Relaxed structures from a DFT study of RuCp2 adsorbed on bare NiO(100)

They can include metastable forms and reference structures, such as a clean host or a free molecule. Learned potentials proposed many of the starting structures, and made any amorphous part.

A slab (C10H10Ni48O48Ru), relaxed in r2SCAN+rVV10 with the first 32 atoms held:
117
Lattice="11.7369 0 0 0 11.7369 0 0 0 25" pbc="T T F"
O 1.479 1.464 5
O 4.413 1.464 5
O 7.348 1.464 5
O 10.282 1.464 5
Ni 0.016 2.931 5.016
Ni 2.951 2.931 5.016
Ni 5.885 2.931 5.016
Ni 8.819 2.931 5.016
O 1.479 4.398 5
O 4.413 4.398 5
O 7.348 4.398 5
O 10.282 4.398 5
Ni 0.016 5.865 5.016
Ni 2.951 5.865 5.016
Ni 5.885 5.865 5.016
Ni 8.819 5.865 5.016
O 1.479 7.332 5
O 4.413 7.332 5
O 7.348 7.332 5
O 10.282 7.332 5
Ni 0.016 8.799 5.016
Ni 2.951 8.799 5.016
Ni 5.885 8.799 5.016
Ni 8.819 8.799 5.016
O 1.479 10.266 5
O 4.413 10.266 5
O 7.348 10.266 5
O 10.282 10.266 5
Ni 0.016 11.733 5.016
Ni 2.951 11.733 5.016
Ni 5.885 11.733 5.016
Ni 8.819 11.733 5.016
Ni 1.462 4.397 7.036
Ni 1.462 1.465 7.058
Ni 4.397 1.464 7.062
Ni 7.332 1.463 7.059
Ni 10.267 1.465 7.063
O 2.938 2.925 7.06
O 5.865 2.93 7.06
O 8.796 2.929 7.058
O 11.725 2.923 7.065
Ni 4.396 4.397 7.06
Ni 7.332 4.398 7.059
Ni 10.268 4.397 7.057
O 2.938 5.872 7.057
O 5.865 5.865 7.059
O 8.796 5.867 7.057
O 11.726 5.874 7.059
Ni 1.463 7.331 7.06
Ni 4.398 7.332 7.061
Ni 7.332 7.332 7.059
Ni 10.266 7.332 7.062
O 2.931 8.8 7.06
O 5.865 8.8 7.06
O 8.799 8.799 7.061
O 11.733 8.8 7.06
Ni 1.463 10.266 7.059
Ni 4.398 10.266 7.059
Ni 7.332 10.267 7.06
Ni 10.266 10.266 7.059
O 2.933 11.731 7.057
O 5.865 11.733 7.06
O 8.799 11.733 7.061
O 11.732 11.73 7.058
O 1.455 4.405 9.032
O 1.45 1.453 9.106
O 4.381 1.464 9.129
O 7.316 1.464 9.121
O 10.25 1.463 9.131
Ni 2.901 2.939 9.112
Ni 5.843 2.93 9.101
Ni 8.781 2.931 9.098
Ni 11.731 2.944 9.131
O 4.385 4.399 9.121
O 7.315 4.398 9.121
O 10.241 4.4 9.106
Ni 2.906 5.86 9.103
Ni 5.844 5.865 9.101
Ni 8.779 5.865 9.097
Ni 11.725 5.854 9.111
O 1.449 7.335 9.121
O 4.382 7.332 9.127
O 7.316 7.332 9.121
O 10.251 7.33 9.129
Ni 2.911 8.798 9.1
Ni 5.845 8.799 9.102
Ni 8.78 8.798 9.103
Ni 11.713 8.797 9.101
O 1.448 10.265 9.121
O 4.383 10.266 9.121
O 7.317 10.267 9.121
O 10.251 10.265 9.121
Ni 2.911 11.732 9.096
Ni 5.845 11.734 9.103
Ni 8.78 11.734 9.103
Ni 11.713 11.734 9.098
H 11.294 2.617 11.642
C 0.352 3.348 11.731
H 2.2 2.079 11.802
C 1.754 3.062 11.839
C 0.184 4.769 11.832
H 10.978 5.296 11.791
C 2.447 4.304 11.991
C 1.479 5.357 11.986
H 3.517 4.424 12.074
H 1.687 6.413 12.067
Ru 1.085 4.03 13.67
H 11.023 2.31 15.2
C 0.058 3.053 15.325
H 1.931 1.829 15.395
C 1.459 2.798 15.427
C 11.594 4.464 15.416
H 10.644 4.974 15.374
C 2.125 4.053 15.581
C 1.135 5.082 15.574
H 3.189 4.197 15.686
H 1.32 6.141 15.673

A slab (C10H10Ni48O48Ru), relaxed in r2SCAN+rVV10 with the first 32 atoms held:
117
Lattice="11.7369 0 0 0 11.7369 0 0 0 25" pbc="T T F"
O 1.479 1.464 5
O 4.413 1.464 5
O 7.348 1.464 5
O 10.282 1.464 5
Ni 0.016 2.931 5.016
Ni 2.951 2.931 5.016
Ni 5.885 2.931 5.016
Ni 8.819 2.931 5.016
O 1.479 4.398 5
O 4.413 4.398 5
O 7.348 4.398 5
O 10.282 4.398 5
Ni 0.016 5.865 5.016
Ni 2.951 5.865 5.016
Ni 5.885 5.865 5.016
Ni 8.819 5.865 5.016
O 1.479 7.332 5
O 4.413 7.332 5
O 7.348 7.332 5
O 10.282 7.332 5
Ni 0.016 8.799 5.016
Ni 2.951 8.799 5.016
Ni 5.885 8.799 5.016
Ni 8.819 8.799 5.016
O 1.479 10.266 5
O 4.413 10.266 5
O 7.348 10.266 5
O 10.282 10.266 5
Ni 0.016 11.733 5.016
Ni 2.951 11.733 5.016
Ni 5.885 11.733 5.016
Ni 8.819 11.733 5.016
Ni 1.464 4.398 7.035
Ni 1.464 1.465 7.059
Ni 4.396 1.465 7.064
Ni 7.333 1.463 7.059
Ni 10.267 1.464 7.061
O 2.936 2.923 7.065
O 5.868 2.929 7.058
O 8.799 2.93 7.06
O 11.724 2.924 7.058
Ni 4.396 4.397 7.058
Ni 7.333 4.398 7.059
Ni 10.268 4.398 7.06
O 2.937 5.874 7.061
O 5.868 5.867 7.057
O 8.799 5.865 7.059
O 11.725 5.874 7.056
Ni 1.464 7.331 7.059
Ni 4.397 7.331 7.063
Ni 7.333 7.333 7.059
Ni 10.266 7.333 7.061
O 2.932 8.8 7.06
O 5.865 8.799 7.061
O 8.799 8.8 7.061
O 11.733 8.801 7.059
Ni 1.464 10.266 7.059
Ni 4.398 10.266 7.059
Ni 7.332 10.267 7.06
Ni 10.266 10.266 7.059
O 2.933 11.732 7.059
O 5.865 11.734 7.061
O 8.799 11.733 7.061
O 11.732 11.731 7.058
O 1.442 4.404 9.03
O 1.446 1.456 9.113
O 4.383 1.463 9.132
O 7.317 1.464 9.122
O 10.252 1.464 9.129
Ni 2.901 2.944 9.129
Ni 5.846 2.93 9.097
Ni 8.783 2.931 9.101
Ni 11.727 2.94 9.108
O 4.394 4.399 9.103
O 7.319 4.398 9.121
O 10.25 4.399 9.121
Ni 2.903 5.854 9.117
Ni 5.847 5.866 9.095
Ni 8.782 5.865 9.1
Ni 11.723 5.859 9.103
O 1.447 7.337 9.118
O 4.383 7.33 9.13
O 7.317 7.332 9.121
O 10.251 7.332 9.127
Ni 2.912 8.798 9.1
Ni 5.845 8.799 9.103
Ni 8.78 8.799 9.103
Ni 11.713 8.798 9.1
O 1.449 10.265 9.121
O 4.382 10.266 9.122
O 7.316 10.267 9.121
O 10.251 10.266 9.121
Ni 2.91 11.734 9.098
Ni 5.845 11.734 9.103
Ni 8.78 11.734 9.103
Ni 11.713 11.734 9.099
H 3.054 2.42 11.694
H 0.355 2.491 11.833
C 2.443 3.312 11.761
C 1.013 3.35 11.85
C 2.926 4.66 11.834
H 3.961 4.962 11.789
C 0.614 4.719 11.964
H 11.333 5.076 12.035
C 1.794 5.529 11.952
H 1.823 6.607 12.009
Ru 1.861 4.19 13.672
H 3.219 2.158 15.271
H 0.531 2.281 15.441
C 2.63 3.057 15.366
C 3.139 4.391 15.422
H 4.178 4.676 15.38
C 1.206 3.122 15.455
C 2.028 5.281 15.546
C 0.834 4.497 15.566
H 2.081 6.356 15.615
H 11.565 4.876 15.653

A slab (C10H10Ni48O48Ru), relaxed in r2SCAN+rVV10 with the first 32 atoms held:
117
Lattice="11.7369 0 0 0 11.7369 0 0 0 25" pbc="T T F"
O 1.479 1.464 5
O 4.413 1.464 5
O 7.348 1.464 5
O 10.282 1.464 5
Ni 0.016 2.931 5.016
Ni 2.951 2.931 5.016
Ni 5.885 2.931 5.016
Ni 8.819 2.931 5.016
O 1.479 4.398 5
O 4.413 4.398 5
O 7.348 4.398 5
O 10.282 4.398 5
Ni 0.016 5.865 5.016
Ni 2.951 5.865 5.016
Ni 5.885 5.865 5.016
Ni 8.819 5.865 5.016
O 1.479 7.332 5
O 4.413 7.332 5
O 7.348 7.332 5
O 10.282 7.332 5
Ni 0.016 8.799 5.016
Ni 2.951 8.799 5.016
Ni 5.885 8.799 5.016
Ni 8.819 8.799 5.016
O 1.479 10.266 5
O 4.413 10.266 5
O 7.348 10.266 5
O 10.282 10.266 5
Ni 0.016 11.733 5.016
Ni 2.951 11.733 5.016
Ni 5.885 11.733 5.016
Ni 8.819 11.733 5.016
Ni 1.464 4.397 7.035
Ni 1.464 1.464 7.059
Ni 4.397 1.464 7.062
Ni 7.332 1.463 7.059
Ni 10.266 1.463 7.061
O 2.937 2.922 7.061
O 5.868 2.929 7.057
O 8.799 2.93 7.059
O 11.725 2.922 7.056
Ni 4.396 4.398 7.058
Ni 7.333 4.398 7.059
Ni 10.268 4.398 7.06
O 2.936 5.873 7.065
O 5.868 5.867 7.058
O 8.799 5.865 7.06
O 11.724 5.872 7.058
Ni 1.464 7.331 7.059
Ni 4.396 7.331 7.064
Ni 7.332 7.332 7.059
Ni 10.267 7.332 7.061
O 2.932 8.801 7.059
O 5.865 8.799 7.061
O 8.799 8.8 7.061
O 11.732 8.801 7.059
Ni 1.464 10.266 7.059
Ni 4.398 10.266 7.059
Ni 7.332 10.266 7.06
Ni 10.266 10.266 7.059
O 2.932 11.732 7.059
O 5.865 11.733 7.061
O 8.799 11.733 7.06
O 11.733 11.732 7.059
O 1.443 4.392 9.029
O 1.447 1.458 9.118
O 4.382 1.465 9.13
O 7.317 1.463 9.121
O 10.251 1.464 9.127
Ni 2.903 2.942 9.117
Ni 5.847 2.929 9.096
Ni 8.782 2.931 9.1
Ni 11.723 2.937 9.104
O 4.394 4.397 9.103
O 7.319 4.398 9.121
O 10.25 4.397 9.121
Ni 2.901 5.852 9.128
Ni 5.846 5.866 9.098
Ni 8.783 5.865 9.101
Ni 11.727 5.856 9.108
O 1.446 7.34 9.113
O 4.382 7.332 9.132
O 7.317 7.332 9.122
O 10.252 7.331 9.129
Ni 2.91 8.799 9.098
Ni 5.845 8.799 9.103
Ni 8.78 8.798 9.103
Ni 11.713 8.799 9.099
O 1.448 10.267 9.121
O 4.382 10.267 9.122
O 7.316 10.266 9.121
O 10.251 10.266 9.121
Ni 2.911 11.735 9.1
Ni 5.845 11.734 9.103
Ni 8.78 11.733 9.102
Ni 11.713 11.734 9.1
H 2.985 6.402 11.713
H 3.967 3.888 11.791
C 2.923 4.158 11.836
C 2.401 5.492 11.771
H 0.288 6.249 11.84
C 1.817 3.255 11.94
C 0.972 5.41 11.851
H 1.878 2.178 11.989
H 11.344 3.641 12.017
C 0.613 4.029 11.952
Ru 1.836 4.58 13.671
H 3.159 6.616 15.294
H 4.152 4.111 15.386
C 3.109 4.381 15.426
C 2.582 5.708 15.379
C 2.009 3.475 15.537
C 1.159 5.623 15.46
H 0.472 6.455 15.451
H 2.078 2.4 15.597
H 11.541 3.848 15.637
C 0.805 4.242 15.559

A slab (C10H10Ni48O48Ru), relaxed in r2SCAN+rVV10 with the first 32 atoms held:
117
Lattice="11.7369 0 0 0 11.7369 0 0 0 25" pbc="T T F"
O 1.479 1.464 5
O 4.413 1.464 5
O 7.348 1.464 5
O 10.282 1.464 5
Ni 0.016 2.931 5.016
Ni 2.951 2.931 5.016
Ni 5.885 2.931 5.016
Ni 8.819 2.931 5.016
O 1.479 4.398 5
O 4.413 4.398 5
O 7.348 4.398 5
O 10.282 4.398 5
Ni 0.016 5.865 5.016
Ni 2.951 5.865 5.016
Ni 5.885 5.865 5.016
Ni 8.819 5.865 5.016
O 1.479 7.332 5
O 4.413 7.332 5
O 7.348 7.332 5
O 10.282 7.332 5
Ni 0.016 8.799 5.016
Ni 2.951 8.799 5.016
Ni 5.885 8.799 5.016
Ni 8.819 8.799 5.016
O 1.479 10.266 5
O 4.413 10.266 5
O 7.348 10.266 5
O 10.282 10.266 5
Ni 0.016 11.733 5.016
Ni 2.951 11.733 5.016
Ni 5.885 11.733 5.016
Ni 8.819 11.733 5.016
Ni 1.465 1.465 7.055
Ni 4.396 1.464 7.059
Ni 7.332 1.464 7.059
Ni 10.267 1.464 7.06
O 2.932 2.931 7.066
O 5.867 2.931 7.059
O 8.8 2.931 7.061
O 11.73 2.931 7.058
Ni 1.465 4.397 7.055
Ni 4.396 4.397 7.059
Ni 7.332 4.398 7.059
Ni 10.267 4.398 7.06
O 2.931 5.867 7.06
O 5.866 5.865 7.059
O 8.799 5.864 7.06
O 11.731 5.866 7.057
Ni 1.463 7.333 7.058
Ni 4.398 7.332 7.059
Ni 7.332 7.332 7.059
Ni 10.266 7.332 7.058
O 2.931 8.799 7.06
O 5.866 8.799 7.06
O 8.798 8.799 7.059
O 11.732 8.799 7.059
Ni 1.463 10.266 7.057
Ni 4.398 10.266 7.059
Ni 7.332 10.266 7.059
Ni 10.266 10.266 7.058
O 2.931 11.731 7.06
O 5.866 11.733 7.058
O 8.799 11.734 7.06
O 11.731 11.732 7.057
O 1.446 1.461 9.097
O 4.387 1.463 9.111
O 7.318 1.463 9.12
O 10.253 1.463 9.123
Ni 2.906 2.93 9.127
Ni 5.848 2.93 9.1
Ni 8.781 2.931 9.104
Ni 11.716 2.931 9.101
O 1.446 4.4 9.098
O 4.387 4.399 9.111
O 7.318 4.398 9.12
O 10.253 4.399 9.123
Ni 2.906 5.872 9.105
Ni 5.848 5.868 9.1
Ni 8.78 5.865 9.103
Ni 11.711 5.871 9.097
O 1.445 7.334 9.115
O 4.383 7.332 9.118
O 7.317 7.332 9.119
O 10.249 7.332 9.119
Ni 2.91 8.799 9.105
Ni 5.844 8.799 9.103
Ni 8.779 8.799 9.102
Ni 11.713 8.799 9.104
O 1.445 10.264 9.114
O 4.382 10.266 9.117
O 7.317 10.266 9.119
O 10.249 10.266 9.119
Ni 2.906 11.726 9.105
Ni 5.848 11.73 9.1
Ni 8.78 11.733 9.103
Ni 11.712 11.728 9.097
H 3.635 1.081 11.213
H 3.672 4.745 11.223
H 0.938 1.104 11.439
H 0.976 4.767 11.446
C 3.064 1.08 12.134
C 3.101 4.747 12.144
C 1.638 1.1 12.261
C 1.675 4.754 12.269
Ru 2.458 2.917 13.148
C 3.623 1.098 13.448
C 3.657 4.712 13.459
C 1.32 1.128 13.652
H 4.675 1.087 13.689
C 1.354 4.725 13.659
H 4.708 4.701 13.702
H 0.328 1.144 14.075
H 0.361 4.725 14.081
C 2.546 1.128 14.386
C 2.578 4.697 14.395
H 2.642 1.145 15.461
H 2.671 4.672 15.47

A slab (C10H10Ni48O48Ru), relaxed in r2SCAN+rVV10 with the first 32 atoms held:
117
Lattice="11.7369 0 0 0 11.7369 0 0 0 25" pbc="T T F"
O 1.479 1.464 5
O 4.413 1.464 5
O 7.348 1.464 5
O 10.282 1.464 5
Ni 0.016 2.931 5.016
Ni 2.951 2.931 5.016
Ni 5.885 2.931 5.016
Ni 8.819 2.931 5.016
O 1.479 4.398 5
O 4.413 4.398 5
O 7.348 4.398 5
O 10.282 4.398 5
Ni 0.016 5.865 5.016
Ni 2.951 5.865 5.016
Ni 5.885 5.865 5.016
Ni 8.819 5.865 5.016
O 1.479 7.332 5
O 4.413 7.332 5
O 7.348 7.332 5
O 10.282 7.332 5
Ni 0.016 8.799 5.016
Ni 2.951 8.799 5.016
Ni 5.885 8.799 5.016
Ni 8.819 8.799 5.016
O 1.479 10.266 5
O 4.413 10.266 5
O 7.348 10.266 5
O 10.282 10.266 5
Ni 0.016 11.733 5.016
Ni 2.951 11.733 5.016
Ni 5.885 11.733 5.016
Ni 8.819 11.733 5.016
Ni 1.463 4.398 7.035
Ni 1.464 1.464 7.059
Ni 4.397 1.465 7.063
Ni 7.332 1.463 7.059
Ni 10.266 1.463 7.06
O 2.936 2.922 7.062
O 5.868 2.929 7.057
O 8.799 2.93 7.059
O 11.724 2.922 7.056
Ni 4.396 4.398 7.058
Ni 7.333 4.398 7.058
Ni 10.268 4.398 7.059
O 2.936 5.872 7.065
O 5.868 5.867 7.058
O 8.799 5.865 7.06
O 11.724 5.872 7.057
Ni 1.464 7.331 7.059
Ni 4.396 7.33 7.064
Ni 7.332 7.332 7.059
Ni 10.266 7.332 7.061
O 2.933 8.801 7.059
O 5.865 8.799 7.061
O 8.799 8.8 7.061
O 11.733 8.801 7.058
Ni 1.464 10.266 7.059
Ni 4.398 10.266 7.059
Ni 7.332 10.266 7.06
Ni 10.266 10.266 7.059
O 2.932 11.732 7.06
O 5.865 11.733 7.061
O 8.799 11.732 7.06
O 11.733 11.732 7.059
O 1.438 4.394 9.031
O 1.447 1.459 9.118
O 4.383 1.465 9.131
O 7.317 1.463 9.121
O 10.251 1.463 9.126
Ni 2.902 2.944 9.119
Ni 5.847 2.93 9.096
Ni 8.782 2.93 9.101
Ni 11.722 2.937 9.103
O 4.395 4.397 9.104
O 7.319 4.398 9.12
O 10.249 4.397 9.121
Ni 2.901 5.851 9.129
Ni 5.847 5.865 9.096
Ni 8.782 5.865 9.101
Ni 11.725 5.857 9.106
O 1.446 7.34 9.113
O 4.383 7.331 9.132
O 7.317 7.332 9.122
O 10.252 7.332 9.128
Ni 2.911 8.798 9.1
Ni 5.845 8.798 9.103
Ni 8.78 8.799 9.103
Ni 11.713 8.799 9.098
O 1.448 10.267 9.121
O 4.382 10.266 9.122
O 7.316 10.266 9.121
O 10.251 10.266 9.121
Ni 2.911 11.736 9.101
Ni 5.844 11.734 9.103
Ni 8.78 11.733 9.102
Ni 11.713 11.734 9.1
H 3.671 3.255 11.727
C 2.672 5.266 11.746
H 3.505 5.953 11.661
C 2.76 3.835 11.791
C 1.292 5.628 11.887
H 0.902 6.635 11.882
H 1.168 2.272 12.001
C 1.435 3.317 11.952
C 0.53 4.423 12.007
H 11.193 4.361 12.107
Ru 1.933 4.559 13.672
H 3.904 6.056 15.223
H 4.039 3.365 15.308
C 3.069 5.383 15.338
C 3.14 3.958 15.383
C 1.813 3.454 15.543
C 1.698 5.762 15.471
H 1.317 6.771 15.476
H 1.533 2.414 15.613
C 0.921 4.569 15.597
H 11.587 4.519 15.716

A slab (C10H10Ni48O48Ru), relaxed in r2SCAN+rVV10 with the first 32 atoms held:
117
Lattice="11.7369 0 0 0 11.7369 0 0 0 25" pbc="T T F"
O 1.479 1.464 5
O 4.413 1.464 5
O 7.348 1.464 5
O 10.282 1.464 5
Ni 0.016 2.931 5.016
Ni 2.951 2.931 5.016
Ni 5.885 2.931 5.016
Ni 8.819 2.931 5.016
O 1.479 4.398 5
O 4.413 4.398 5
O 7.348 4.398 5
O 10.282 4.398 5
Ni 0.016 5.865 5.016
Ni 2.951 5.865 5.016
Ni 5.885 5.865 5.016
Ni 8.819 5.865 5.016
O 1.479 7.332 5
O 4.413 7.332 5
O 7.348 7.332 5
O 10.282 7.332 5
Ni 0.016 8.799 5.016
Ni 2.951 8.799 5.016
Ni 5.885 8.799 5.016
Ni 8.819 8.799 5.016
O 1.479 10.266 5
O 4.413 10.266 5
O 7.348 10.266 5
O 10.282 10.266 5
Ni 0.016 11.733 5.016
Ni 2.951 11.733 5.016
Ni 5.885 11.733 5.016
Ni 8.819 11.733 5.016
Ni 1.463 10.266 7.035
O 2.937 0.005 7.059
O 11.725 0.005 7.056
Ni 1.464 1.463 7.059
Ni 4.398 1.463 7.061
Ni 7.332 1.464 7.059
Ni 10.266 1.464 7.061
O 2.932 2.932 7.06
O 5.865 2.931 7.061
O 8.799 2.931 7.061
O 11.733 2.932 7.06
Ni 1.463 4.398 7.059
Ni 4.398 4.398 7.059
Ni 7.332 4.398 7.06
Ni 10.266 4.398 7.059
O 2.933 5.863 7.058
O 5.865 5.865 7.061
O 8.799 5.865 7.061
O 11.732 5.862 7.058
Ni 1.464 7.333 7.058
Ni 4.396 7.334 7.064
Ni 7.332 7.332 7.059
Ni 10.267 7.332 7.062
O 2.937 8.792 7.065
O 5.867 8.798 7.059
O 8.798 8.799 7.06
O 11.724 8.792 7.06
Ni 4.396 10.266 7.059
Ni 7.332 10.266 7.059
Ni 10.268 10.266 7.06
O 5.867 11.735 7.058
O 8.798 11.734 7.059
O 1.444 10.275 9.03
O 1.448 1.467 9.12
O 4.382 1.462 9.129
O 7.317 1.464 9.121
O 10.251 1.463 9.127
Ni 2.911 2.929 9.1
Ni 5.845 2.93 9.103
Ni 8.78 2.93 9.103
Ni 11.713 2.929 9.101
O 1.448 4.396 9.121
O 4.382 4.397 9.122
O 7.316 4.398 9.121
O 10.25 4.397 9.122
Ni 2.91 5.864 9.096
Ni 5.844 5.866 9.103
Ni 8.78 5.866 9.103
Ni 11.713 5.865 9.098
O 1.446 7.321 9.107
O 4.382 7.332 9.132
O 7.317 7.332 9.122
O 10.252 7.332 9.13
Ni 2.899 8.812 9.129
Ni 5.845 8.798 9.098
Ni 8.783 8.799 9.101
Ni 11.729 8.809 9.114
O 4.392 10.268 9.108
O 7.318 10.266 9.121
O 10.249 10.267 9.12
Ni 2.903 11.725 9.111
Ni 5.846 11.735 9.097
Ni 8.781 11.733 9.1
Ni 11.722 11.727 9.103
H 2.821 8.077 11.683
H 0.133 8.343 11.783
C 2.278 9.01 11.757
C 0.852 9.152 11.818
H 3.91 10.546 11.833
C 2.855 10.319 11.862
C 0.552 10.544 11.951
H 11.299 10.973 12.012
C 1.787 11.265 11.974
H 1.892 0.6 12.052
Ru 1.725 9.896 13.671
H 2.925 7.753 15.251
H 0.248 8.042 15.381
C 2.392 8.685 15.354
C 0.974 8.839 15.422
C 2.983 9.983 15.445
H 4.039 10.201 15.425
C 0.687 10.233 15.555
H 11.443 10.674 15.633
C 1.929 10.939 15.569
H 2.05 0.27 15.66
